DFT results

According to HSE06, interstitial H near the interface of SiO2 with the polar 4H-SiC faces, (0001) and (000-1) (3.1 Å from interface 2 on the amorphous SiO2 side, C face (000-1) of 4H-SiC, q = +1: 1 O bonds, q = -1: 1 O bonds) (remark: one site in one model; its rebonding leaves an atom further out short of a bond; the H stays a proton, with its electrons on the stack's own atoms) has a total spin magnetisation in charge state -1 of 0.00 Bohr magnetons, a nearest-neighbour distance of the H atom (H–O), q = -1 of 0.960 angstrom and a q_IAO(H), charge state -1 of 0.40 e. According to HSE06, Pt on Si's site with added H near the interface of Si4O5N2 on Si(001) (3.4 Å into the Si from interface 1) (remark: one site in one model) has a total spin magnetisation in charge state -2 of 1 Bohr magnetons and a Hirshfeld spin on the main spin-bearing atom, Pt, q = -2 of 0.26 Bohr magnetons. According to HSE06-D3(BJ) on r²SCAN+rVV10 geometries, single N atom on free-standing graphene, V6 pore, 6 rim C–H terminations (one H per rim atom) (in its as-landed position) (remark: bonds of the sheet break open) has a magnetic moment from the integrated net spin density of 1 Bohr magnetons. At the HSE06 level, an N vacancy near the interface of Si3N4 on GaN(1-100) (1.3 Å into the amorphous Si3N4 from interface 2, at a site bonded to 3 Si) (remark: one site in one model) shows a total spin magnetisation in charge state -1 of 0.00 Bohr magnetons and a shortest Si-Si distance across the vacancy in charge state -1 of 2.61 angstrom. According to HSE06-D3(BJ) on r²SCAN+rVV10 geometries, one F atom on free-standing graphene with a divacancy whose 4 rim atoms each carry one H (at the transition state for passing through) (remark: the highest hop lies on one face, not in the crossing) has a magnetic moment from the integrated net spin density of 1 Bohr magnetons. According to HSE06, interstitial-type H defect near the interface of an orthorhombic HfO2(100) layer on non-crystalline SiO2 (6.4 Å inside a-SiO2 from interface 1, coordinated by 1 O (q = +1) or 1 Si (q = -1)) (remark: one site in one model) has a total spin magnetisation in charge state +1 of 0.00 Bohr magnetons, a nearest-neighbour distance of the H atom (H–O), q = +1 of 1.049 angstrom and a q_IAO(H), charge state +1 of 0.40 e. At the HSE06 level, a near-interface H interstitial at coherently strained In0.5Ga0.5P on GaAs(001) (depth 7.1 Å in GaAs from interface 1, 1 As + 1 Ga neighbours for q = +1, 1 Ga for q = -1) (remark: one site in one model) shows a total spin magnetisation in charge state +1 of 0.00 Bohr magnetons, a nearest-neighbour distance of the H atom (H–As), q = +1 of 1.528 angstrom and a q_IAO(H), charge state +1 of -0.05 e. According to HSE06, F_Se in free-standing monolayer 2H-WSe2 under 2% biaxial tensile strain (remark: such sites, shapes and spins missed their lab check) has a total spin moment, charge state +1 of 0.0 Bohr magnetons, a separation between the F atom and its closest neighbour, W, for q = +1 of 2.24 angstrom, a Bader charge of F for the defect in charge state +1 of -0.75 e, a total spin moment, charge state 0 of 1 Bohr magnetons, a separation between the F atom and its closest neighbour, W, for q = 0 of 2.15 angstrom and a Bader charge of F for the defect in charge state 0 of -0.76 e. According to HSE06, the Si vacancy near the interface of an Al2O3 layer on 4H-SiC(0001) (3.3 Å from interface 1 toward the 4H-SiC bulk, Si face (0001) of 4H-SiC in contact with Al2O3, C-coordinated site, CN = 4) (remark: one site in one model; the defect moves or rebonds away from this site) has a total spin magnetisation in charge state +2 of 0.00 Bohr magnetons and a shortest C-C distance across the vacancy in charge state +2 of 1.50 angstrom. According to HSE06, a Ga vacancy near the interface of Al2O3 on In0.5Ga0.5As(110) (1.0 Å into the In0.5Ga0.5As from interface 1, the upper (110) face of In0.5Ga0.5As against Al2O3, at a site bonded to 3 As + 1 O) (remark: one site in one model; the defect moves or rebonds away from this site) has a total spin magnetisation in charge state +1 of 0.00 Bohr magnetons and a shortest As-As distance across the vacancy in charge state +1 of 2.47 angstrom. At the HSE06 level, O_i near the SiO2/Si-strained Si0.5Ge0.5(001) interface (0.9 Å into Si0.5Ge0.5 from interface 2, Si coordination 2 (charge 0) and 2 (charge -2)) (remark: one site in one model; its depth differs with its charge) shows a total spin magnetisation in charge state -2 of 0.00 Bohr magnetons, a nearest-neighbour distance of the O atom (O–Si), q = -2 of 1.601 angstrom and a q_IAO(O), charge state -2 of -0.94 e. According to HSE06, an O vacancy near the interface of HfO2/SiO2 on Si(001) (model 2) (0.6 Å into amorphous SiO2 from interface 3 (second SiO2/HfO2 interface), site bonded to 1 Hf and 1 Si) (remark: one site in one model) has a total spin magnetisation in charge state 0 of 0.00 Bohr magnetons and a shortest Si–Hf separation across the vacancy, charge state 0 of 2.98 angstrom. At the HSE06 level, complex of one aluminum vacancy and 2 hydrogen atoms near the a-Al2O3/a-InGaZnO4 interface (within non-crystalline Al2O3, 1.8 Å from interface no. 1) (remark: one site in one model) shows a total spin magnetisation in charge state 0 of 1 Bohr magnetons and a Hirshfeld spin on the main spin-bearing atom, O, q = 0 of 0.61 Bohr magnetons. At the HSE06 level, an O vacancy near the interface of Al2SiO5 on GaN(0001) (3.3 Å into the amorphous Al2SiO5 from interface 1, the Ga face, (0001), of GaN against Al2SiO5, at a site bonded to 2 Al + 1 Si) (remark: one site in one model) shows a total spin magnetisation in charge state +1 of 1 Bohr magnetons, a shortest Si–Al separation across the vacancy, charge state +1 of 2.82 angstrom and a Hirshfeld spin on the main spin-bearing atom, Si, q = +1 of 0.41 Bohr magnetons. At the HSE06 level, C on O's site with added H near the interface of amorphous SiO2 on amorphous InGaZnO4 (model 2) (3.7 Å into the amorphous InGaZnO4 from interface 1) (remark: one site in one model) shows a total spin magnetisation in charge state -1 of 0.00 Bohr magnetons. At the HSE06 level, As on Ga's site near the interface of HfO2 on GaAs(110) (4.9 Å into the GaAs from interface 2, the lower (110) face of GaAs against HfO2, at a site bonded to 4 As) (remark: one site in one model) shows a total spin magnetisation in charge state -2 of 0.00 Bohr magnetons, a nearest-neighbour distance of the As atom (As–Ga), q = -2 of 2.458 angstrom and a q_IAO(As), charge state -2 of 0.04 e. According to HSE06, interstitial H near the interface of amorphous Al2O3 on ZnO(11-20) (1.9 Å inside a-Al2O3 from interface 1, coordinated by 1 O (q = +1) or 1 Al (q = -1)) (remark: one site in one model) has a total spin magnetisation in charge state 0 of 1 Bohr magnetons, a q_IAO(H), charge state 0 of 0.01 e and a Hirshfeld spin on the main spin-bearing atom, H, q = 0 of 0.41 Bohr magnetons. At the HSE06 level, interstitial-type O defect near the interface of an orthorhombic Hf0.5Zr0.5O2(100) layer on non-crystalline SiO2 (1.6 Å into the orthorhombic Hf0.5Zr0.5O2 from interface 2, bonded to 2 Hf + 1 O + 1 Zr at charge +2, bonded to 1 Hf + 2 Zr at charge -2) (remark: one site in one model; the defect moves or rebonds away from this site) shows a total spin magnetisation in charge state -1 of 1 Bohr magnetons, a nearest-neighbour distance of the O atom (O–Hf), q = -1 of 1.986 angstrom, a q_IAO(O), charge state -1 of -0.76 e and a Hirshfeld spin on the main spin-bearing atom, O, q = -1 of 0.81 Bohr magnetons. At the HSE06 level, C_O-H complex near the a-Al2O3/a-InGa3Zn2O8 interface (within non-crystalline InGa3Zn2O8, 5.9 Å from interface no. 1) (remark: one site in one model) shows a total spin magnetisation in charge state +2 of 1 Bohr magnetons and a Hirshfeld spin on the main spin-bearing atom, C, q = +2 of 0.52 Bohr magnetons. At the HSE06 level, an O vacancy near an interface of the ZrO2/SiO2/Si(001) stack (a-ZrO2, 2.8 Å from interface 3 = 2nd SiO2/ZrO2 interface, 4×Zr coordination) (remark: one site in one model) shows a total spin magnetisation in charge state +1 of 1 Bohr magnetons, a shortest Zr-Zr distance across the vacancy in charge state +1 of 3.38 angstrom and a Hirshfeld spin on the main spin-bearing atom, Zr, q = +1 of 0.27 Bohr magnetons. According to HSE06, a Si dangling bond (backed by three O) with P in place of the Si near the interface of SiO2 on Si(001) (model 2) (within non-crystalline SiO2, 2.6 Å from interface no. 1) (remark: one site in one model) has a total spin magnetisation in charge state 0 of 0.00 Bohr magnetons, a nearest-neighbour distance of the P atom (P–O), q = 0 of 1.607 angstrom and a q_IAO(P), charge state 0 of 1.31 e. According to HSE06, interstitial O near the interface of amorphous HfO2 on amorphous InGaZn4O7 (1.6 Å into the amorphous HfO2 from interface 2, bonded to 1 O at charge +2, bonded to 1 Hf + 1 In + 2 Zn at charge -2) (remark: one site in one model; its depth differs with its charge) has a total spin magnetisation in charge state +2 of 2 Bohr magnetons, a distance from the O atom to its nearest bonded neighbour, O, charge state +2 of 1.195 angstrom, a q_IAO(O), charge state +2 of 0.11 e and a Hirshfeld spin on the main spin-bearing atom, O, q = +2 of 0.99 Bohr magnetons. At the r²SCAN+rVV10 level, one O atom on free-standing graphene with a four-atom hole (one C and its three neighbours) whose 6 rim atoms each carry one H (at the maximum of the minimum-energy path through the sheet) shows a magnetic moment from the integrated net spin density of 0.00 Bohr magnetons. According to HSE06, V_O defect in the interface region of a-La2O3 on a-SiO2 (interface 2, depth 4.6 Å into a-SiO2, 2 silicon neighbors) (remark: one site in one model) has a total spin magnetisation in charge state -2 of 0.00 Bohr magnetons and a shortest Si-Si distance across the vacancy in charge state -2 of 2.46 angstrom.